## CO2 adsorbed on Si(110), with one H on each top Si atom, coverage 0.80 per nm², intact
r2SCAN+rVV10 results
shortest nonbonded distance from adsorbate C to surface Si: 3.64 Å
largest change in C-O bond length on adsorption: 0.001 Å